{"formula": "hafnium nitride (HfN)", "sg": "Fm-3m", "case": "substrate-free layer, 0.9 nm thick, parallel to the (100) plane, 4-atomic-layer film with current flowing along [011] at 300 K", "xc": "RPBE on rescaled r²SCAN geometries", "remark": "not checked against measurements", "ballistic conductance per unit width at E − E_F = -0.2 eV [G₀/nm]": 10.4, "ballistic conductance per unit width at E − E_F = -0.1 eV [G₀/nm]": 11.9, "ballistic conductance per unit width at E − E_F = +0.1 eV [G₀/nm]": 13.4, "ballistic conductance per unit width at E − E_F = +0.2 eV [G₀/nm]": 14.2}
{"formula": "osmium (Os)", "sg": "P63/mmc", "case": "substrate-free layer, 1.08 nm thick, parallel to the (0001) plane, slab of 5 atomic layers, ordered H adlayer (7.7 atoms/nm²) on the top surface, 300 K, transport along [1-100]", "xc": "r2SCAN", "remark": "not checked against measurements", "ballistic conductance per unit width at E − E_F = -0.2 eV [G₀/nm]": 17.4, "ballistic conductance per unit width at E − E_F = -0.1 eV [G₀/nm]": 18.7, "ballistic conductance per unit width at E − E_F = +0.1 eV [G₀/nm]": 18.7, "ballistic conductance per unit width at E − E_F = +0.2 eV [G₀/nm]": 19.0}
{"formula": "cobalt monosilicide (CoSi)", "sg": "P213", "case": "substrate-free layer, 1.1 nm thick, parallel to the (100) plane, 20-atomic-layer slab, both sides Co/Si-terminated and cleaved 0.87 Å above the next Co/Si plane, top side covered by an ordered Cl overlayer (5.2 atoms nm⁻²), at 300 K, current parallel to the more conductive in-plane <100> axis", "xc": "PBEsol + non-self-consistent spin-orbit coupling on rescaled r²SCAN geometries", "remark": "not checked against measurements; functionals differ widely on its moments", "ballistic conductance per unit width at E − E_F = -0.2 eV [G₀/nm]": 4.96, "ballistic conductance per unit width at E − E_F = -0.1 eV [G₀/nm]": 3.85, "ballistic conductance per unit width at E − E_F = +0.1 eV [G₀/nm]": 4.19, "ballistic conductance per unit width at E − E_F = +0.2 eV [G₀/nm]": 3.41}
{"formula": "palladium silicide (Pd2Si)", "sg": "P-62m", "case": "substrate-free layer, 1.68 nm thick, parallel to the (10-10) plane, 21-atomic-layer slab, both surfaces Pd-terminated, unrelaxed spacing of 0.34 Å to the subsurface Si layer, T = 300 K, transport along [0001]", "xc": "PBEsol + non-self-consistent spin-orbit coupling on rescaled r²SCAN geometries", "remark": "not checked against measurements", "G_ball/W [G₀/nm]": 6.67, "ballistic conductance normalised to cross-sectional area [×10¹⁵ S/m²]": 0.309, "ballistic conductance per unit area relative to bulk": 0.651, "σ/σ_bulk in the constant relaxation time approximation with τ = τ_bulk": 0.477}
{"formula": "Al3Hf", "sg": "I4/mmm", "case": "free-standing 2.88 nm thick (001) film, D022 structure, 13 atomic layers, both faces Al-terminated, 300 K, current along [110]", "xc": "PBEsol on rescaled r²SCAN geometries", "remark": "not checked against measurements", "ballistic conductance per unit width at E − E_F = -0.2 eV [G₀/nm]": 14.6, "ballistic conductance per unit width at E − E_F = -0.1 eV [G₀/nm]": 14.3, "ballistic conductance per unit width at E − E_F = +0.1 eV [G₀/nm]": 14.4, "ballistic conductance per unit width at E − E_F = +0.2 eV [G₀/nm]": 14.0}
{"formula": "tantalum nitride (TaN)", "sg": "Fm-3m", "case": "substrate-free layer, 1.09 nm thick, parallel to the (110) plane, 7-atomic-layer film with current flowing along [1-10] at 300 K", "xc": "RPBE on rescaled r²SCAN geometries", "remark": "not checked against measurements", "G_ball/W [G₀/nm]": 9.35, "ballistic conductance normalised to cross-sectional area [×10¹⁵ S/m²]": 0.660, "ballistic conductance per unit area relative to bulk": 0.408, "σ/σ_bulk in the constant relaxation time approximation with τ = τ_bulk": 0.182, "ratio of majority-spin to total ballistic conductance [%]": 53}
{"formula": "copper dialuminide (CuAl2)", "sg": "I4/mcm", "case": "substrate-free layer, 1.1 nm thick, parallel to the (100) plane, 11 atomic planes, both surfaces truncated at the Al plane 1.09 Å above the next Al plane, ordered array of 3.5 N adatoms per nm² on the upper surface, current in the [010] direction at 300 K", "xc": "PBEsol on rescaled r²SCAN geometries", "remark": "not checked against measurements; partly reconstructed from the ideal cut", "G_ball/W [G₀/nm]": 8.94, "ballistic conductance normalised to cross-sectional area [×10¹⁵ S/m²]": 0.629, "ballistic conductance per unit area relative to bulk": 0.659, "σ/σ_bulk in the constant relaxation time approximation with τ = τ_bulk": 0.351, "G_bal/G_bal,clean along the same crystal direction": 0.704}
{"formula": "NiSi", "sg": "Pnma", "case": "free-standing 1.28 nm thick (100) film, 20 atomic layers, both faces Si-terminated and cut 0.87 Å above the next Ni layer, with 5.4 O atoms/nm² adsorbed in an ordered layer on the top face, 300 K, current along [010]", "xc": "PBEsol on rescaled r²SCAN geometries", "remark": "not checked against measurements", "G_ball/W [G₀/nm]": 8.06, "ballistic conductance normalised to cross-sectional area [×10¹⁵ S/m²]": 0.490, "ballistic conductance per unit area relative to bulk": 0.848, "σ/σ_bulk in the constant relaxation time approximation with τ = τ_bulk": 0.593, "G_bal/G_bal,clean along the same crystal direction": 0.922}